Q: What does r2SCAN give for a dilute solid solution of iridium in cubic titanium vanadium nitride (TiV<sub>3</sub>N<sub>4</sub>) (Pm-3m) (remark: it replaces V)?
A: The ΔH<sub>sol</sub> at saturation is 3.62 eV and the misfit volume ΔV is 3.5 Å³ per solute atom.

Task: estimate the r2SCAN result for a dilute Nb solute in La3Ni3Zn (Cmcm) (remark: it replaces Zn).
Answer: ΔH<sub>sol</sub> at saturation 1.18 eV and misfit volume ΔV 6.9 Å³ per solute atom

Task: estimate the r2SCAN result for a dilute solid solution of gallium in orthorhombic ruthenium silicide (Ru<sub>2</sub>Si) (Pnma) (remark: it replaces Si).
Answer: ΔH<sub>sol</sub> at saturation 0.83 eV and misfit volume ΔV 2.3 Å³ per solute atom

Q: What does r2SCAN give for a dilute solid solution of tin in CsCl-type CoAl (remark: it replaces Al)?
A: The ΔH<sub>sol</sub> at saturation is 1.06 eV and the misfit volume ΔV is 8.3 Å³ per solute atom.

Task: estimate the r2SCAN result for a dilute solid solution of vanadium in B2 FeCo (Pm-3m) (remark: it replaces Fe).
Answer: ΔH<sub>sol</sub> at saturation 0.26 eV and misfit volume ΔV 0.6 Å³ per solute atom

Task: estimate the r2SCAN result for a dilute solid solution of aluminum in orthorhombic Co-Ru compound CoRu (Pmma) (remark: it replaces Ru).
Answer: ΔH<sub>sol</sub> at saturation 0.32 eV and misfit volume ΔV 0.0 Å³ per solute atom

Task: estimate the r2SCAN result for the dilute F<sub>N</sub> defect in rocksalt TaN.
Answer: ΔH<sub>sol</sub> at saturation 1.87 eV and misfit volume ΔV 7.6 Å³ per solute atom

Q: What does r2SCAN give for a dilute solid solution of gallium in tetragonal niobium silicide (Nb<sub>3</sub>Si) (I-4) (remark: it replaces Si)?
A: The ΔH<sub>sol</sub> at saturation is 0.41 eV and the misfit volume ΔV is 2.1 Å³ per solute atom.